{"formula": "Zn6STe5", "sg": "Pm", "case": "neutral Te vacancy (site 2 of 5), 24-atom cell", "xc": "DFT-HSE06", "calculated maximum gap around the Fermi energy [eV]": 1.580, "calculated energy separation between the highest filled and lowest empty states [eV]": 1.580}
{"formula": "ZnS", "sg": "Cm, monoclinic", "case": "silicon substitutional on sulfur (site 4 of 5), 1 out of 20", "experiment": "undoped ZnS (phase not stated): band gap = 3.6 eV (bulk)", "xc": "DD-RSH-CAM", "remark": "doubtful", "calculated maximum gap around the Fermi energy [eV]": 1.464, "total spin magnetic moment of the cell [μ_B]": 0.500, "maximum local spin moment [μ_B]": 0.119}
{"formula": "ScSbTe3 (010)", "sg": "Pnma, orthorhombic", "case": "4.2 Å thick layer", "xc": "DFT-r2SCAN", "E_surf [J/m²]": 0.28}
{"formula": "Ge3Se2Te", "sg": "P21/m", "case": "As substituting for Te, 1 in 8", "xc": "DFT-PBEsol", "calculated energy separation between the highest filled and lowest empty states [eV]": 0.000}